Computed values

r2SCAN+rVV10 run on a-Nb₀.₅₈Ti₀.₂₇Ga₀.₁₅O₂.₂₁₅ (remark: a learned potential made the glass) finished: harmonic phonon specific heat at 500 K = 0.625 J/g·K, harmonic phonon specific heat at 600 K = 0.648 J/g·K